DFT results

Ca12CoMn3Zr16O48 (001) surface in P1, #1, on: cation by r²SCAN -> H2O adsorption energy at a metal or metalloid cation site -0.82 eV, NH3 adsorption energy at a metal or metalloid cation site -1.04 eV, ΔΔE_ads(H2O − NH3) at a metal/metalloid ion site 0.21 eV
NiWO4 (010) surface in P2/c, #13, on: cation by r2SCAN+U -> H2O adsorption energy at a metal or metalloid cation site -1.00 eV, NH3 adsorption energy at a metal or metalloid cation site -1.24 eV, ΔΔE_ads(H2O − NH3) at a metal/metalloid ion site 0.24 eV
CuCrO4 (010) surface in Cmcm, #63, on: cation by r2SCAN+U -> H2O adsorption energy at a metal or metalloid cation site -0.76 eV, NH3 adsorption energy at a metal or metalloid cation site -0.94 eV, ΔΔE_ads(H2O − NH3) at a metal/metalloid ion site 0.18 eV
CuTcO4 (1-10) surface in P-1, #2 by r²SCAN -> H2O adsorption energy at a metal or metalloid cation site -0.93 eV, NH3 adsorption energy at a metal or metalloid cation site -1.49 eV, ΔΔE_ads(H2O − NH3) at a metal/metalloid ion site 0.57 eV
Ti15SiO32 (100) surface in I-4m2, #119, on: cation by r2SCAN+U -> H2O adsorption energy at a metal or metalloid cation site -0.94 eV, NH3 adsorption energy at a metal or metalloid cation site -1.16 eV, ΔΔE_ads(H2O − NH3) at a metal/metalloid ion site 0.22 eV
WO3 in P212121, (021) surface, on: cation by r2SCAN+U -> H2O adsorption energy at a metal or metalloid cation site -1.31 eV, NH3 adsorption energy at a metal or metalloid cation site -1.71 eV, ΔΔE_ads(H2O − NH3) at a metal/metalloid ion site 0.39 eV
AgSO4 (011) surface in Pnma, #62, on: cation by r²SCAN -> H2O adsorption energy at a metal or metalloid cation site -0.68 eV, NH3 adsorption energy at a metal or metalloid cation site -1.24 eV, ΔΔE_ads(H2O − NH3) at a metal/metalloid ion site 0.55 eV
SrTa2O6 (010) surface in Pbcn, #60 by r²SCAN (remark: with the H2O split) -> H2O adsorption energy at a metal or metalloid cation site -1.80 eV, ΔΔE_ads(H2O − NH3) at a metal/metalloid ion site -0.53 eV
GaVO4 in C2221, (110) surface, on: cation by r²SCAN -> H2O adsorption energy at a metal or metalloid cation site -1.24 eV, NH3 adsorption energy at a metal or metalloid cation site -1.77 eV, ΔΔE_ads(H2O − NH3) at a metal/metalloid ion site 0.53 eV
HfZrO4 (1-11) surface in P-1, #2 by r²SCAN (remark: with the H2O split) -> H2O adsorption energy at a metal or metalloid cation site -1.43 eV, ΔΔE_ads(H2O − NH3) at a metal/metalloid ion site -0.24 eV
Cu2Ni2TeO6 (001) surface in C2/m, #12, on: cation by r2SCAN+U -> H2O adsorption energy at a metal or metalloid cation site -1.28 eV, NH3 adsorption energy at a metal or metalloid cation site -1.71 eV, ΔΔE_ads(H2O − NH3) at a metal/metalloid ion site 0.43 eV
MoTeO6 in C2/c, (13-1) surface by r2SCAN+U (remark: with the H2O split) -> H2O adsorption energy at a metal or metalloid cation site -1.51 eV, ΔΔE_ads(H2O − NH3) at a metal/metalloid ion site 0.12 eV
HfV5O14 in Pca21, (010) surface, on: cation by r2SCAN+U -> H2O adsorption energy at a metal or metalloid cation site -1.11 eV, NH3 adsorption energy at a metal or metalloid cation site -1.46 eV, ΔΔE_ads(H2O − NH3) at a metal/metalloid ion site 0.35 eV
LiHgAl3Si3O12 (110) surface in P-1, #2 by r²SCAN (remark: with the H2O split) -> H2O adsorption energy at a metal or metalloid cation site -2.32 eV, ΔΔE_ads(H2O − NH3) at a metal/metalloid ion site -0.45 eV
CuNiVO4 in P-1, (001) surface, on: cation by r2SCAN+U -> H2O adsorption energy at a metal or metalloid cation site -0.38 eV, NH3 adsorption energy at a metal or metalloid cation site -0.64 eV, ΔΔE_ads(H2O − NH3) at a metal/metalloid ion site 0.26 eV
Cu2Mo4O13 in P-1, (100) surface by r²SCAN -> H2O adsorption energy at a metal or metalloid cation site -0.81 eV, CO adsorption energy at a metal or metalloid cation site -0.86 eV, ΔΔE_ads(CO − H2O) at a metal/metalloid ion site -0.05 eV